Calculated properties

compound  space group  functional  result
C8H14O12Sr2  P21/c  r²SCAN + spin-orbit coupling  SOC-induced valence-band spin splitting 0.00 meV; valence-band linear Rashba/Dresselhaus spin-splitting coefficient 0.00 eV Å; spin-splitting energy ΔE (CB) 0.00 meV; CB spin-splitting coefficient α 0.00 eV Å
C₆H₈N₆  C2/c, No. 15  r²SCAN + spin-orbit coupling  SOC-induced valence-band spin splitting 0.00 meV; valence-band linear Rashba/Dresselhaus spin-splitting coefficient 0.00 eV Å; spin-splitting energy ΔE (CB) 0.00 meV; CB spin-splitting coefficient α 0.00 eV Å
Mg₃UN₄  I4/mmm, No. 139  r²SCAN + spin-orbit coupling  SOC-induced valence-band spin splitting 0.00 meV; valence-band linear Rashba/Dresselhaus spin-splitting coefficient 0.00 eV Å; spin-splitting energy ΔE (CB) 0.00 meV; CB spin-splitting coefficient α 0.00 eV Å
Rb₄ZnH₆  Cm, No. 8  r²SCAN + spin-orbit coupling  SOC-induced valence-band spin splitting 5 meV; spin-splitting energy ΔE (CB) 6 meV
CdAu₂O₄  I4₁/a, No. 88  r²SCAN + spin-orbit coupling  SOC-induced valence-band spin splitting 0.00 meV; valence-band linear Rashba/Dresselhaus spin-splitting coefficient 0.00 eV Å; spin-splitting energy ΔE (CB) 0.00 meV; CB spin-splitting coefficient α 0.00 eV Å
Fr₂CuH₃  C2/c, No. 15  r²SCAN + spin-orbit coupling  SOC-induced valence-band spin splitting 0.00 meV; valence-band linear Rashba/Dresselhaus spin-splitting coefficient 0.00 eV Å; spin-splitting energy ΔE (CB) 0.00 meV; CB spin-splitting coefficient α 0.00 eV Å
Na₂ZrGeTe₄  P2/m, No. 10  r²SCAN + spin-orbit coupling  SOC-induced valence-band spin splitting 0.00 meV; valence-band linear Rashba/Dresselhaus spin-splitting coefficient 0.00 eV Å; spin-splitting energy ΔE (CB) 0.00 meV; CB spin-splitting coefficient α 0.00 eV Å
Cs₃Pb₂Cl₄F₃  Imm2, No. 44  r²SCAN + spin-orbit coupling  SOC-induced valence-band spin splitting 15 meV; valence-band linear Rashba/Dresselhaus spin-splitting coefficient 0.27 eV Å; spin-splitting energy ΔE (CB) 220 meV; CB spin-splitting coefficient α 1.2 eV Å
SrZn2P2  P-3m1  r²SCAN + spin-orbit coupling  SOC-induced valence-band spin splitting 0.00 meV; valence-band linear Rashba/Dresselhaus spin-splitting coefficient 0.00 eV Å; spin-splitting energy ΔE (CB) 0.00 meV; CB spin-splitting coefficient α 0.00 eV Å
C₂₀H₁₇GeN  P-1, No. 2  r²SCAN + spin-orbit coupling  SOC-induced valence-band spin splitting 0.00 meV; valence-band linear Rashba/Dresselhaus spin-splitting coefficient 0.00 eV Å; spin-splitting energy ΔE (CB) 0.00 meV; CB spin-splitting coefficient α 0.00 eV Å
Li2InSbBr6  R-3  r²SCAN + spin-orbit coupling  SOC-induced valence-band spin splitting 0.00 meV; valence-band linear Rashba/Dresselhaus spin-splitting coefficient 0.00 eV Å; spin-splitting energy ΔE (CB) 0.00 meV; CB spin-splitting coefficient α 0.00 eV Å
C₁₅H₁₈Cl₂O₃  P-1, No. 2  r²SCAN + spin-orbit coupling  SOC-induced valence-band spin splitting 0.00 meV; valence-band linear Rashba/Dresselhaus spin-splitting coefficient 0.00 eV Å; spin-splitting energy ΔE (CB) 0.00 meV; CB spin-splitting coefficient α 0.00 eV Å
K₂CdHfSe₄  P2/m, No. 10  r²SCAN + spin-orbit coupling  SOC-induced valence-band spin splitting 0.00 meV; valence-band linear Rashba/Dresselhaus spin-splitting coefficient 0.00 eV Å; spin-splitting energy ΔE (CB) 0.00 meV; CB spin-splitting coefficient α 0.00 eV Å
K₄P₂S₆  P2₁/c, No. 14  r²SCAN + spin-orbit coupling  SOC-induced valence-band spin splitting 0.00 meV; valence-band linear Rashba/Dresselhaus spin-splitting coefficient 0.00 eV Å; spin-splitting energy ΔE (CB) 0.00 meV; CB spin-splitting coefficient α 0.00 eV Å
TiO(SeO4)  Pnma  r²SCAN + spin-orbit coupling  SOC-induced valence-band spin splitting 0.00 meV; valence-band linear Rashba/Dresselhaus spin-splitting coefficient 0.00 eV Å; spin-splitting energy ΔE (CB) 0.00 meV; CB spin-splitting coefficient α 0.00 eV Å
TlPO₄·H₂O  P-1, No. 2  r²SCAN + spin-orbit coupling  SOC-induced valence-band spin splitting 0.00 meV; valence-band linear Rashba/Dresselhaus spin-splitting coefficient 0.00 eV Å; spin-splitting energy ΔE (CB) 0.00 meV; CB spin-splitting coefficient α 0.00 eV Å
Na₂PdF₆  P321, No. 150  r²SCAN + spin-orbit coupling  SOC-induced valence-band spin splitting 4 meV; spin-splitting energy ΔE (CB) 0.00 meV
BaSrGe  P4/nmm, No. 129  r²SCAN + spin-orbit coupling  SOC-induced valence-band spin splitting 0.00 meV; valence-band linear Rashba/Dresselhaus spin-splitting coefficient 0.00 eV Å; spin-splitting energy ΔE (CB) 0.00 meV; CB spin-splitting coefficient α 0.00 eV Å
C₈H₈CuF₆N₄Sb  P-1, No. 2  r²SCAN + spin-orbit coupling  SOC-induced valence-band spin splitting 0.00 meV; valence-band linear Rashba/Dresselhaus spin-splitting coefficient 0.00 eV Å; spin-splitting energy ΔE (CB) 0.00 meV; CB spin-splitting coefficient α 0.00 eV Å
Cs3GeSe3  C2/c  r²SCAN + spin-orbit coupling  SOC-induced valence-band spin splitting 0.00 meV; valence-band linear Rashba/Dresselhaus spin-splitting coefficient 0.00 eV Å; spin-splitting energy ΔE (CB) 0.00 meV; CB spin-splitting coefficient α 0.00 eV Å
RaSr₅O₆  C2/m, No. 12  r²SCAN + spin-orbit coupling  SOC-induced valence-band spin splitting 0.00 meV; valence-band linear Rashba/Dresselhaus spin-splitting coefficient 0.00 eV Å; spin-splitting energy ΔE (CB) 0.00 meV; CB spin-splitting coefficient α 0.00 eV Å
C₁₅H₁₂AuNO₂  P-1, No. 2  r²SCAN + spin-orbit coupling  SOC-induced valence-band spin splitting 0.00 meV; valence-band linear Rashba/Dresselhaus spin-splitting coefficient 0.00 eV Å; spin-splitting energy ΔE (CB) 0.00 meV; CB spin-splitting coefficient α 0.00 eV Å
Tl₆MoO₁₂  R-3, No. 148  r²SCAN + spin-orbit coupling  SOC-induced valence-band spin splitting 0.00 meV; valence-band linear Rashba/Dresselhaus spin-splitting coefficient 0.00 eV Å; spin-splitting energy ΔE (CB) 0.00 meV; CB spin-splitting coefficient α 0.00 eV Å
RbTlS₅  Cm, No. 8  r²SCAN + spin-orbit coupling  SOC-induced valence-band spin splitting 41 meV; spin-splitting energy ΔE (CB) 130 meV; CB spin-splitting coefficient α 0.41 eV Å